Calculated properties

Calculations on EuCeN2 (R-3m, No. 166) with DFT (r2SCAN) yield a formation enthalpy of -1.52 eV/atom.
Calculations on IrY2Ge2 (C2/m, No. 12) with DFT (r2SCAN) yield a Ge 4p PDOS per atom integrated over occupied states of 3.0 and a barycentre of the filled part of the Ge 4p band referenced to the Fermi energy of -3.09 eV.
Calculations on SrPuBr4 (R-3m) with r2SCAN+rVV10 shifted to the HSE06 gap yield an ordinary refractive index at 589 nm of 2.30 and a refractive index along the c axis at 589 nm of 2.16.
Calculations on YPdZnGe2 (I-4m2) with DFT (r2SCAN) yield a volume-normalized absorption cross section of a small nanosphere in water (400–700 nm) of 15 μm²/μm³ and a volume-normalized absorption cross section of a small nanosphere in water (700–1350 nm) of 4.9 μm²/μm³.
Calculations on Sr2FeC2N2 (Ibam, No. 72) with hybrid DFT (HSE06) yield a theoretical minimum direct band gap of 1.61 eV and a theoretical SOC-corrected band gap of 1.46 eV.
Calculations on Pa2PoO7 (R-3m) with hybrid DFT (HSE06) yield a theoretical E_gap of 4.52 eV.
With DFT (r2SCAN), we obtain for Sn3La10Ge3 (P-62m, No. 189) a La 5d PDOS per atom integrated over occupied states of 2.1, a barycentre of the filled part of the La 5d band referenced to the Fermi energy of -1.60 eV, a La 4f PDOS per atom integrated over occupied states of 0.1, a barycentre of the filled part of the La 4f band referenced to the Fermi energy of -1.21 eV, a Sn 5s PDOS per atom integrated over occupied states of 1.3 and a barycentre of the filled part of the Sn 5s band referenced to the Fermi energy of -7.04 eV.
Calculations on K2Cs3P4 (C2/m, No. 12) with r2SCAN+rVV10 shifted to the HSE06 gap yield a refractive index n (λ → ∞) of 2.75, a high-frequency dielectric constant of 7.56, a refractive index at a wavelength of 589 nm of 2.46, a zero-frequency electronic birefringence Δn(0) of 0.746, a refractive-index anisotropy at 589 nm of 0.458 and a direct absorption edge (α = 1 μm⁻¹) of 0.89 eV.
With r2SCAN+rVV10, we obtain for Bi4Au3CuBa2 (P-4m2, No. 115) a size of the Cu NMR quadrupolar coupling CQ of 4.17 MHz and a highest-frequency Cu NQR line of 2.08 MHz.
With r2SCAN+U, we obtain for CrAl2Li3O6 (C2/m, No. 12) a maximum spin moment within an atomic sphere of 2.42 Bohr magnetons.
With r2SCAN+rVV10, we obtain for AgTeCl (C2/m) an electronic DOS at the Fermi energy of 0.34 per eV per atom.
Calculations on Zn2AgCu3 (C2/m, No. 12) with DFT (r2SCAN) yield an optical reflectivity R at 450 nm of 48 %, an optical reflectivity R at 550 nm of 76 %, an optical reflectivity R at 633 nm of 93 % and an optical reflectivity R at 650 nm of 94 %.
Calculations on TlAgVI6 (C2) with r2SCAN+U+rVV10 yield a mean atoms-in-molecules (AIM) charge on Tl of 0.62 e, a mean atoms-in-molecules (AIM) charge on Ag of 0.43 e, a mean atoms-in-molecules (AIM) charge on V of 1.42 e and a mean atoms-in-molecules (AIM) charge on I of -0.41 e.
Calculations on KNaCdSnS4 (I-4) with r2SCAN+rVV10 yield a distance to the convex hull of 11 meV/atom, an energy of cohesion of 3.39 eV/atom, a mass per unit volume of 3.37 g cm⁻³ and a DFT+SOC formation energy of -0.998 eV/atom.
Calculations on GdCuAl (P-62m) with DFT (r2SCAN) yield an ε1 at 633 nm of -0.80 and an imaginary relative permittivity (2nk) at 633 nm of 22.
With DFT (r2SCAN), we obtain for Sn13Fe2 (P-1, No. 2) a maximum spin moment within an atomic sphere of 1.86 Bohr magnetons.
Calculations on CdAu2At4 (I-42m, No. 121) with hybrid DFT (HSE06) yield a theoretical E_gap of 0.87 eV.
With r2SCAN with spin–orbit coupling, we obtain for PtNiTi2Ge2 (Pm, No. 6) a VB spin splitting of 0.00 meV, a CB spin splitting of 8 meV and a conduction-band spin-splitting coefficient α of 0.13 eV Å.
Calculations on RuNi3Ca2Ge4 (P-4m2, No. 115) with DFT (r2SCAN) yield a Ni 3d PDOS per atom integrated over occupied states of 8.9, a barycentre of the filled part of the Ni 3d band referenced to the Fermi energy of -2.03 eV, a Ru 4d PDOS per atom integrated over occupied states of 7.6, a barycentre of the filled part of the Ru 4d band referenced to the Fermi energy of -2.40 eV, a Ge 4s PDOS per atom integrated over occupied states of 1.5 and a barycentre of the filled part of the Ge 4s band referenced to the Fermi energy of -8.98 eV.
Calculations on Ru2AlGe (P4/mmm) with DFT (r2SCAN) yield a cell volume per atom of 13.3 A^3/atom.
With DFT (r2SCAN), we obtain for Zr2LaNaO6 (Imm2, No. 44) a minimum Zr–O interatomic distance of 2.08 angstrom, a minimum La–O interatomic distance of 2.36 angstrom and a minimum Na–O interatomic distance of 2.42 angstrom.
With r2SCAN+U, we obtain for Al2MnCoBa2F14 (C2/c, No. 15) a C46 of -5.2 GPa.
Calculations on FrSbF6 (R-3, No. 148) with hybrid DFT (HSE06) yield a theoretical minimum direct band gap of 7.86 eV, a theoretical SOC-corrected band gap of 7.00 eV and a theoretical Eg^dir (with SOC) of 7.03 eV.
With DFT (r2SCAN), we obtain for Cd6NaF12 (R-3, No. 148) an imaginary dielectric function ε2 (interband only) at 3 eV of 0.03 and an imaginary dielectric function ε2 (interband only) at 5 eV of 0.02.